Relaxed structures from a DFT study of the P vacancy at the P core of the perfect 60° dislocation in InP (F-43m)

They can include metastable forms and reference structures, such as a clean host or a free molecule. Learned potentials proposed many of the starting structures, and made any amorphous part.

The defect in the dipole's cell (In288P287, net moment 1 μB), relaxed in r2SCAN:
575
Lattice="19.6787 -20.5315 -0.9592 23.5939 20.5315 0.4259 0 0 16.707" pbc="T T T"
P 25.767 -0.476 -0.324
P 23.939 -3.853 -0.037
In 19.042 -2.986 -0.037
In 26.35 -2.996 -0.038
P 21.715 -7.261 0.134
In 24.12 -6.414 0.106
P 16.696 -3.875 0.06
P 31.58 -3.579 0.1
P 21.512 -17.538 0.194
In 23.97 -16.662 0.185
P 24.135 -14.095 0.216
In 26.582 -13.267 0.23
In 19.345 -13.245 0.25
P 26.643 -10.679 0.199
In 21.779 -9.821 0.2
In 29.08 -9.819 0.23
P 29.094 -7.203 0.152
In 16.907 -6.409 0.208
In 31.521 -6.238 0.201
In 16.808 -16.685 0.253
P 16.95 -14.131 0.322
P 19.38 -10.689 0.255
In 14.627 -9.848 0.381
P 14.556 -7.321 0.39
In 34.207 -2.9 0.406
In 12.171 -2.703 0.355
P 12.247 -10.706 0.52
In 9.887 -6.437 0.614
P 42.142 -0.472 0.569
In 37.475 0.433 0.603
P 7.479 -7.25 0.734
P 9.936 -3.911 0.723
P 35.002 -0.421 0.686
P 38.001 2.954 0.756
In 5.404 -2.924 0.868
In 8.804 0.314 0.922
In 33.45 4.067 0.932
In 35.858 7.309 0.875
P 6.184 -0.456 1.043
P 33.442 6.574 0.989
In 1.322 0.459 1.09
P 31.092 3.184 1.064
In 31.051 10.753 1.086
P 9.224 2.874 1.163
In 28.675 7.381 1.165
P 28.653 9.911 1.191
In 11.788 3.592 1.313
P 11.776 6.232 1.277
P 26.327 6.435 1.299
In 14.191 7.181 1.334
P 14.21 9.801 1.267
P 21.49 9.809 1.338
In 16.644 10.654 1.328
In 23.889 10.692 1.296
P 16.728 13.241 1.326
P 23.964 13.249 1.328
In 26.361 14.155 1.271
In 26.455 3.887 1.357
P 19.116 6.386 1.393
In 21.52 7.249 1.37
In 19.174 14.082 1.359
P 19.405 16.646 1.424
P 26.581 16.704 1.357
In 21.865 17.539 1.422
P 16.867 2.943 1.482
P 24.116 2.961 1.477
In 19.268 3.826 1.488
P 15.054 -0.544 1.684
P 29.324 -0.424 1.724
In 17.366 0.419 1.731
In 24.537 0.428 1.731
P 22.175 -0.463 1.759
In 22.669 -2.991 2.026
In 31.423 0.861 2.02
P 20.288 -3.853 2.067
P 27.685 -3.811 2.086
In 30.125 -2.901 2.127
P 25.378 -7.25 2.205
In 20.491 -6.404 2.217
In 27.801 -6.39 2.223
In 15.525 -3.021 2.177
P 17.935 -17.574 2.333
In 20.353 -16.662 2.286
P 20.522 -14.104 2.333
In 22.939 -13.236 2.304
P 22.992 -10.67 2.29
P 30.28 -10.741 2.331
In 18.191 -9.822 2.346
In 25.415 -9.825 2.279
P 18.112 -7.275 2.295
P 32.734 -7.177 2.312
In 15.806 -13.236 2.42
P 13.205 -3.922 2.416
P 15.81 -10.699 2.458
In 13.364 -6.439 2.472
In 35.206 -6.4 2.452
P 35.395 -3.819 2.5
In 11.048 -9.868 2.608
In 37.913 -2.999 2.556
P 11.015 -7.355 2.673
P 38.567 -0.491 2.684
In 41.02 0.427 2.661
In 6.306 -6.419 2.839
In 34.05 0.68 2.814
P 6.415 -3.885 2.949
In 8.816 -3.124 2.861
In 36.949 3.922 2.857
P 37.012 6.449 2.947
P 34.558 3.162 2.998
P 2.515 -0.435 3.141
In 5.02 0.439 3.138
In 32.262 7.393 3.089
P 9.62 -0.69 3.182
P 5.489 2.983 3.22
In 7.998 3.768 3.246
In 29.918 4.056 3.163
P 29.873 6.566 3.24
P 32.224 9.907 3.157
P 8.108 6.36 3.275
In 13.008 10.727 3.339
In 27.457 10.736 3.29
P 27.502 13.274 3.347
P 13.156 2.843 3.44
P 15.459 6.367 3.447
In 10.569 7.168 3.35
In 25.12 7.285 3.39
P 17.868 9.807 3.424
P 25.079 9.835 3.377
In 20.288 10.663 3.429
P 20.373 13.229 3.444
In 22.792 14.111 3.425
P 27.65 3.012 3.451
In 15.57 3.782 3.537
P 22.741 6.398 3.462
In 17.88 7.231 3.475
P 23.032 16.668 3.494
In 25.46 17.589 3.454
In 13.659 0.28 3.614
P 20.524 2.965 3.598
In 22.901 3.843 3.553
In 20.96 0.428 3.831
In 28.083 0.5 3.775
P 18.599 -0.46 3.856
P 25.767 -0.473 3.857
P 23.94 -3.849 4.139
In 19.077 -2.983 4.148
In 26.352 -2.993 4.14
In 23.979 -16.67 4.35
P 21.716 -7.257 4.311
P 29.095 -7.202 4.328
In 24.122 -6.411 4.282
P 16.739 -3.894 4.261
P 31.579 -3.578 4.276
P 21.521 -17.54 4.361
In 16.806 -16.682 4.428
P 24.14 -14.101 4.387
In 26.588 -13.272 4.398
In 19.343 -13.241 4.426
P 19.379 -10.685 4.431
P 26.646 -10.683 4.372
In 21.779 -9.818 4.376
In 29.082 -9.818 4.406
In 16.917 -6.431 4.393
In 31.522 -6.237 4.377
P 11.467 -0.666 4.406
P 16.949 -14.129 4.497
P 14.55 -7.307 4.55
In 14.621 -9.838 4.55
In 12.102 -3.123 4.567
In 34.206 -2.9 4.581
P 12.239 -10.694 4.68
P 42.166 -0.471 4.73
In 9.828 -6.594 4.79
In 37.469 0.434 4.776
P 7.415 -7.321 4.915
P 9.813 -4.105 4.93
P 34.998 -0.42 4.861
P 38 2.954 4.931
In 35.856 7.319 5.045
In 5.382 -2.935 5.06
In 33.449 4.07 5.106
In 1.359 0.454 5.229
P 31.092 3.184 5.239
P 33.441 6.577 5.161
P 6.1 -0.455 5.262
In 8.641 0.399 5.265
In 28.663 7.357 5.343
In 31.02 10.695 5.264
P 9.235 2.913 5.356
P 14.214 9.821 5.447
P 28.624 9.88 5.369
In 26.357 14.152 5.448
In 11.814 3.613 5.494
In 26.45 3.878 5.534
P 11.781 6.254 5.458
P 26.315 6.423 5.476
In 14.195 7.207 5.516
In 21.525 7.25 5.549
P 21.493 9.811 5.516
In 16.65 10.668 5.507
In 23.892 10.692 5.473
P 23.962 13.248 5.505
P 16.732 13.252 5.504
In 19.179 14.089 5.534
P 26.565 16.701 5.536
P 19.122 6.388 5.572
P 19.412 16.652 5.596
In 21.874 17.543 5.587
P 16.869 2.955 5.659
P 24.11 2.956 5.655
In 19.275 3.824 5.669
P 14.962 -0.545 5.794
P 29.325 -0.424 5.903
In 17.303 0.412 5.885
In 24.543 0.426 5.918
P 22.183 -0.466 5.955
In 22.678 -2.995 6.21
In 31.424 0.861 6.2
P 20.297 -3.855 6.257
P 27.687 -3.812 6.264
In 15.516 -3.021 6.321
In 30.127 -2.901 6.305
P 25.379 -7.249 6.38
In 20.494 -6.407 6.398
In 27.804 -6.392 6.401
P 17.935 -17.576 6.504
In 20.354 -16.664 6.452
P 20.523 -14.106 6.505
In 22.939 -13.235 6.472
P 22.993 -10.67 6.463
P 30.281 -10.735 6.511
In 18.191 -9.828 6.527
In 25.416 -9.825 6.452
P 18.115 -7.281 6.483
P 32.735 -7.171 6.49
In 15.804 -13.235 6.595
P 15.806 -10.696 6.628
In 35.207 -6.396 6.63
In 13.369 -6.496 6.663
P 13.229 -3.979 6.661
P 35.396 -3.816 6.676
In 37.915 -2.998 6.728
In 11.049 -9.905 6.792
In 41.021 0.426 6.817
P 11.014 -7.398 6.858
P 38.567 -0.49 6.853
In 6.288 -6.44 7.023
In 8.783 -3.164 7.05
In 34.052 0.68 6.992
In 36.949 3.924 7.031
P 6.382 -3.905 7.139
P 37.01 6.451 7.117
P 34.558 3.163 7.172
P 2.464 -0.434 7.327
In 4.941 0.454 7.335
In 29.916 4.047 7.341
In 32.259 7.375 7.268
P 32.219 9.887 7.335
P 9.545 -0.723 7.428
P 5.482 2.988 7.399
In 7.992 3.791 7.436
P 29.868 6.555 7.417
P 8.106 6.375 7.457
In 10.571 7.176 7.533
In 13.008 10.735 7.521
In 27.447 10.725 7.47
P 27.484 13.262 7.528
P 13.144 2.841 7.621
P 27.646 3.006 7.629
P 15.455 6.366 7.623
P 22.736 6.389 7.642
In 25.114 7.276 7.569
P 17.865 9.805 7.601
P 25.07 9.826 7.557
In 20.285 10.661 7.605
P 20.368 13.226 7.62
In 22.785 14.108 7.601
In 25.439 17.584 7.633
In 13.587 0.272 7.749
In 15.561 3.781 7.714
In 22.897 3.835 7.733
In 17.877 7.229 7.65
P 23.016 16.664 7.67
P 20.517 2.96 7.781
P 18.545 -0.46 8.022
P 25.768 -0.477 8.04
In 20.921 0.42 8.004
In 28.084 0.495 7.955
P 23.945 -3.855 8.321
In 19.06 -2.98 8.322
In 26.355 -2.997 8.32
P 16.715 -3.881 8.429
P 21.51 -17.539 8.535
In 23.964 -16.653 8.52
P 26.644 -10.673 8.549
P 21.718 -7.264 8.49
P 29.097 -7.204 8.507
In 24.124 -6.417 8.46
P 31.582 -3.579 8.455
In 16.808 -16.686 8.603
P 24.134 -14.088 8.561
In 26.581 -13.257 8.576
In 19.345 -13.25 8.602
P 19.381 -10.694 8.608
In 21.78 -9.825 8.553
In 29.084 -9.821 8.59
In 16.909 -6.423 8.569
In 31.523 -6.238 8.558
P 11.416 -0.665 8.597
P 16.948 -14.131 8.672
In 14.626 -9.859 8.734
P 14.555 -7.331 8.742
In 12.063 -3.115 8.764
In 34.21 -2.899 8.759
P 12.244 -10.716 8.864
P 42.125 -0.473 8.904
In 9.823 -6.625 8.967
P 35.006 -0.419 9.038
In 37.48 0.433 8.953
P 7.408 -7.338 9.093
P 9.795 -4.137 9.11
P 38 2.957 9.107
In 5.348 -2.94 9.242
In 35.858 7.3 9.225
In 33.449 4.062 9.284
P 33.441 6.567 9.34
P 6.026 -0.452 9.448
In 1.296 0.463 9.4
P 31.092 3.176 9.415
In 31.015 10.678 9.441
In 8.553 0.39 9.481
P 9.205 2.896 9.54
In 28.657 7.347 9.52
P 28.617 9.87 9.547
P 11.773 6.238 9.639
P 14.209 9.812 9.625
In 26.342 14.143 9.628
In 11.785 3.591 9.677
In 26.444 3.87 9.713
P 19.111 6.378 9.749
P 26.309 6.415 9.655
In 14.187 7.196 9.696
In 21.515 7.24 9.728
P 21.483 9.802 9.694
In 16.645 10.66 9.685
In 23.881 10.684 9.651
P 16.727 13.246 9.681
P 23.948 13.24 9.684
In 19.174 14.083 9.713
P 26.537 16.693 9.715
P 16.848 2.945 9.839
P 24.104 2.95 9.835
P 19.401 16.647 9.773
In 21.859 17.537 9.765
In 19.257 3.812 9.85
P 14.884 -0.542 9.984
P 22.159 -0.471 10.126
P 29.328 -0.428 10.08
In 17.25 0.395 10.066
In 24.524 0.419 10.092
P 20.288 -3.857 10.426
P 27.688 -3.814 10.442
In 22.67 -2.998 10.383
In 31.428 0.854 10.376
In 15.502 -3.008 10.498
In 30.128 -2.904 10.483
In 20.354 -16.669 10.634
P 22.992 -10.674 10.643
In 25.414 -9.827 10.633
P 25.38 -7.252 10.559
In 20.492 -6.409 10.572
In 27.803 -6.393 10.578
P 17.934 -17.578 10.683
P 20.522 -14.11 10.685
In 22.939 -13.24 10.655
P 30.28 -10.755 10.693
In 18.191 -9.832 10.701
P 18.113 -7.285 10.653
P 32.733 -7.182 10.67
In 15.806 -13.241 10.774
P 15.807 -10.703 10.814
In 13.363 -6.505 10.844
In 35.204 -6.403 10.809
P 13.222 -3.984 10.831
P 35.395 -3.822 10.855
In 37.913 -3.001 10.91
In 11.05 -9.922 10.971
P 11.013 -7.417 11.035
P 38.567 -0.493 11.036
In 41.021 0.424 11.01
In 6.276 -6.456 11.198
In 8.752 -3.213 11.228
In 34.057 0.678 11.169
In 36.95 3.921 11.212
P 6.349 -3.922 11.313
P 37.01 6.448 11.303
P 34.558 3.162 11.352
In 32.258 7.368 11.446
P 2.389 -0.432 11.494
In 4.828 0.485 11.477
In 29.916 4.041 11.517
P 32.218 9.879 11.512
P 9.428 -0.754 11.628
P 5.455 2.998 11.567
In 7.965 3.804 11.61
P 8.094 6.383 11.631
P 29.867 6.549 11.594
In 27.438 10.716 11.647
In 10.569 7.147 11.723
In 25.106 7.269 11.747
P 25.061 9.818 11.734
In 13.004 10.72 11.704
P 27.472 13.252 11.705
P 13.112 2.833 11.822
P 27.647 3.002 11.805
P 15.441 6.35 11.805
P 22.727 6.381 11.82
In 17.865 7.215 11.829
P 17.857 9.792 11.78
In 20.277 10.652 11.784
P 20.36 13.218 11.799
In 22.776 14.101 11.782
In 25.417 17.578 11.813
In 15.542 3.766 11.899
In 22.885 3.826 11.911
P 22.998 16.658 11.85
In 13.593 0.293 12.017
P 20.502 2.952 11.961
In 28.082 0.492 12.128
P 18.515 -0.469 12.199
P 25.766 -0.48 12.208
In 20.895 0.411 12.178
P 23.939 -3.856 12.495
In 19.056 -2.984 12.495
In 26.35 -2.999 12.494
In 24.121 -6.417 12.636
P 16.718 -3.895 12.585
P 31.581 -3.58 12.632
P 21.51 -17.541 12.721
In 23.966 -16.666 12.711
P 24.134 -14.098 12.744
P 26.643 -10.678 12.729
In 21.779 -9.824 12.73
P 21.716 -7.263 12.666
P 29.095 -7.205 12.683
In 16.908 -6.433 12.741
In 31.522 -6.24 12.733
P 11.329 -0.742 12.702
In 16.809 -16.688 12.783
In 26.579 -13.265 12.76
In 19.345 -13.248 12.78
P 19.38 -10.692 12.786
In 29.08 -9.82 12.762
P 16.95 -14.134 12.852
In 14.622 -9.852 12.914
P 14.549 -7.323 12.927
In 12.042 -3.194 12.948
In 34.208 -2.9 12.937
P 12.24 -10.706 13.054
In 9.821 -6.655 13.145
P 42.137 -0.475 13.097
In 37.477 0.431 13.133
P 35.004 -0.421 13.217
P 7.403 -7.348 13.265
P 9.77 -4.175 13.282
P 38.002 2.953 13.286
In 5.331 -2.948 13.419
In 35.857 7.309 13.408
In 33.45 4.066 13.464
P 33.441 6.572 13.522
P 5.872 -0.435 13.578
In 1.316 0.459 13.615
P 31.092 3.182 13.596
In 31.011 10.671 13.616
In 8.328 0.36 13.661
P 9.139 2.855 13.691
In 28.657 7.345 13.695
P 28.614 9.867 13.722
P 11.759 6.174 13.83
P 26.309 6.414 13.83
P 14.201 9.783 13.805
In 23.879 10.68 13.831
In 26.341 14.141 13.809
In 11.733 3.492 13.906
In 26.446 3.87 13.887
P 19.101 6.363 13.927
In 14.167 7.155 13.887
In 21.506 7.232 13.907
P 21.48 9.795 13.872
In 16.635 10.644 13.865
P 16.723 13.233 13.86
P 23.947 13.236 13.863
In 19.169 14.077 13.892
P 26.525 16.69 13.894
P 16.829 2.919 14.018
P 24.107 2.95 14.008
In 19.239 3.798 14.033
P 19.401 16.642 13.954
In 21.86 17.536 13.952
P 14.835 -0.555 14.219
P 22.168 -0.473 14.285
P 29.326 -0.426 14.255
In 17.208 0.37 14.253
In 24.53 0.419 14.26
P 20.283 -3.856 14.602
P 27.686 -3.813 14.617
In 15.486 -3.032 14.635
In 22.666 -2.999 14.558
In 31.425 0.859 14.553
P 25.378 -7.251 14.736
In 20.49 -6.407 14.747
In 30.126 -2.903 14.658
In 20.354 -16.666 14.817
In 22.939 -13.239 14.834
P 22.992 -10.673 14.82
In 25.414 -9.826 14.81
P 18.111 -7.28 14.831
P 32.732 -7.18 14.844
In 27.801 -6.392 14.753
P 17.935 -17.577 14.863
P 20.522 -14.108 14.863
P 30.278 -10.746 14.864
In 18.19 -9.826 14.878
In 15.807 -13.239 14.951
P 15.809 -10.702 14.989
In 13.355 -6.482 15.031
In 35.204 -6.403 14.984
P 13.204 -3.968 15.036
P 35.394 -3.822 15.032
In 37.912 -3.001 15.088
In 11.047 -9.894 15.163
P 11.008 -7.386 15.234
P 38.567 -0.493 15.216
In 41.02 0.425 15.193
In 34.053 0.678 15.347
In 6.31 -6.414 15.369
In 8.816 -3.054 15.356
In 36.951 3.921 15.388
P 6.427 -3.879 15.468
P 9.723 -0.675 15.466
P 34.559 3.161 15.529
P 37.012 6.448 15.479
In 32.26 7.382 15.627
P 2.44 -0.435 15.704
In 4.909 0.462 15.741
In 29.916 4.051 15.696
P 32.22 9.894 15.693
P 5.467 2.99 15.76
In 7.981 3.787 15.789
P 8.096 6.372 15.813
P 29.87 6.56 15.772
In 27.456 10.735 15.825
In 10.564 7.162 15.88
In 25.117 7.28 15.923
P 25.078 9.831 15.91
In 13.004 10.723 15.873
P 27.504 13.274 15.879
P 13.036 2.551 16.025
P 27.648 3.008 15.982
P 15.41 6.252 15.98
P 22.739 6.39 15.994
In 17.83 7.171 16.004
P 17.844 9.76 15.955
In 20.265 10.638 15.96
P 20.358 13.208 15.976
In 22.775 14.099 15.959
P 23.008 16.657 16.032
In 25.43 17.581 16.004
P 20.519 2.957 16.13
In 15.456 3.622 16.081
In 22.897 3.836 16.084
In 20.926 0.415 16.338
In 28.082 0.497 16.304
P 18.556 -0.464 16.352
In 13.389 -0.145 16.354
